NiSnS2Br2 (R-3m, no. 166), element: Ni | PBEsol+U+V | mean linear-response U: 6.30 eV | mean linear-response V (metal–ligand): 0.13 eV | d-state share of the valence band edge calculated with PBEsol+U+V: 2 %
Fe2Ga2S5 (P-3m1, no. 164), element: Fe | PBEsol+U+V | mean linear-response U: 6.55 eV | mean linear-response V (metal–ligand): 0.45 eV | d-state share of the valence band edge calculated with PBEsol+U+V: 11 %
MnNbO4 (I41md, no. 109), element: Mn | PBEsol+U+V | mean linear-response U: 7.71 eV | mean linear-response V (metal–ligand): 1.34 eV | d-state share of the valence band edge calculated with PBEsol+U+V: 23 %